## hcp Co in P63/mmc, (0001) surface, 13.9 Å film
GGA-PBEsol results
electronic DOS in a window of about ±0.2 eV centered on the Fermi energy: 0.870 states/eV per atom
degree of spin polarisation around EF: -63.56 %
largest single-site spin moment (m_max): 1.671 Bohr magnetons
E_MCA (positive: easy axis, negative: easy plane): 0.021 meV/atom
μ_orb of the most magnetic element: 0.071 Bohr magnetons

## UMoC2 in Pnma, no. 62, (0 0 1) surface, 16.5 Å film
LDA+SOC results
electronic DOS in a window of about ±0.2 eV centered on the Fermi energy: 1.235 states/eV per atom